Q: What does r2SCAN-D4/SMD//B3LYP-D4 give for the oxidation of the Si-Si bond in the silicon cluster model SiH2(OH)-SiH3 by H2SO5 in aqueous solution (3 further explicit waters, etchant at 1 mol/L, its parts already together, multistep oxidation) (remark: this method missed its lab check; the change with temperature is unreliable)?
A: The log10 of the Eyring rate constant per bond (s⁻¹) at 80 °C and 1 M preassociated etchant is 3.6 and the log10 of the Eyring rate constant per bond (s⁻¹) at 130 °C and 1 M preassociated etchant is 3.7.

Q: What does LC-ωPBE-D3(BJ)/SMD//B3LYP-D4 give for the oxidation of the Si–Si bond in the silicon cluster model SiF3–SiH2SiH3 by aqueous peracetic acid (3 further explicit waters, etchant at 1 mol/L, multistep oxidation) (remark: this method missed its lab check; the change with temperature is unreliable)?
A: The base-10 logarithm of the per-bond Eyring rate in s⁻¹ at 80 °C and an etchant concentration of 1 mol L⁻¹ is 1.9.

Q: What does DLPNO-CCSD(T)/CBS//B3LYP-D4 plus ωB97M-V/SMD solvation give for the silicon nitride wet-etch step in which water, aided by NH3, cleaves the Si-N bond of the model cluster Si(NH2)2(OH)-NH2 in aqueous solution (3 further explicit waters, etchant at 1 mol/L, direct path with no adduct) (remark: this method missed its lab check; the change with temperature is unreliable; ωB97M-V's Si-N barriers are far below those from measured etch rates)?
A: The base-10 logarithm of the per-bond Eyring rate in s⁻¹ at 80 °C and an etchant concentration of 1 mol L⁻¹ is 1.7.

Task: estimate the r2SCAN-D4/SMD//B3LYP-D4 result for F⁻-mediated splitting of Si(OSiH3)(OH)2-OSiH3 (SiO2 model cluster) at its Si–O bond under aqueous conditions (2 further explicit waters, etchant at 1 mol/L, associative path) (remark: this method missed its lab check; the change with temperature is unreliable).
Answer: base-10 logarithm of the per-bond Eyring rate in s⁻¹ at 80 °C and an etchant concentration of 1 mol L⁻¹ 5.2

Q: What does ωB97M-V/C-PCM//B3LYP-D4 give for wet-etch cleavage of the Si–P bond of SiF3–PH2 (Si:P cluster model) by HF2⁻(aq) (3 further explicit waters, etchant at 1 mol/L, associative path) (remark: this method missed its lab check; the change with temperature is unreliable; rough, as its top isn't a saddle)?
A: The base-10 logarithm of the per-bond Eyring rate in s⁻¹ at 80 °C and an etchant concentration of 1 mol L⁻¹ is 5.8.

Q: What does ωB97M-V/C-PCM//B3LYP-D4 give for the aqueous cleavage of the Si-O bond of Si(CF3)(OH)2-OSiH3 (a cluster model of a low-k film or a silane's monolayer) by OH⁻ (3 further explicit waters, etchant at 1 mol/L, associative path) (remark: this method missed its lab check; the change with temperature is unreliable)?
A: The base-10 logarithm of the per-bond Eyring rate in s⁻¹ at 80 °C and an etchant concentration of 1 mol L⁻¹ is 6.5.

Q: What does ωB97M-V/C-PCM//B3LYP-D4 give for the aqueous cleavage of the Mo-N bond of MoO2(OH)-NHMoO2OH (a cluster model of the oxidised surface of a nitride of Mo) by H3PO4 (3 further explicit waters, etchant at 1 mol/L, a path on which the metal first binds the new group) (remark: this method missed its lab check; the change with temperature is unreliable; rough, as its top isn't a saddle; the metal has fewer neighbors than in many solids, so may react far more easily than its film; the metal may hold too few waters; ωB97M-V's barriers on metals are below measured ones; forms with a further bridge, which can be much lower, were left out)?
A: The base-10 logarithm of the per-bond Eyring rate in s⁻¹ at 80 °C and an etchant concentration of 1 mol L⁻¹ is 8.0 and the base-10 logarithm of the per-bond Eyring rate in s⁻¹ at 160 °C and an etchant concentration of 1 mol L⁻¹ is 9.2.

Task: estimate the PBE0-D3(BJ)/SMD//B3LYP-D4 result for the cleavage of the Si-N bond in SiF3-N(SiH3)2 (a Si3N4 model cluster) by aqueous F⁻ (2 further explicit waters, etchant at 1 mol/L, associative path) (remark: this method missed its lab check; the change with temperature is unreliable; ωB97M-V's Si-N barriers are far below those from measured etch rates).
Answer: base-10 logarithm of the per-bond Eyring rate in s⁻¹ at 80 °C and an etchant concentration of 1 mol L⁻¹ 4.9

Q: What does ωB97M-V/C-PCM//B3LYP-D4 give for the Si-O hydrolysis step in acidic wet etching of low-k OSG (modeled by the Si(CH3)(OH)2-OH cluster) with aqueous H3O⁺ (3 further explicit waters, etchant at 1 mol/L, associative path) (remark: this method missed its lab check; the change with temperature is unreliable; probably too high, as the hydronium must stay beside the bond)?
A: The base-10 logarithm of the per-bond Eyring rate in s⁻¹ at 80 °C and an etchant concentration of 1 mol L⁻¹ is 0.2 and the base-10 logarithm of the per-bond Eyring rate in s⁻¹ at 160 °C and an etchant concentration of 1 mol L⁻¹ is 0.7.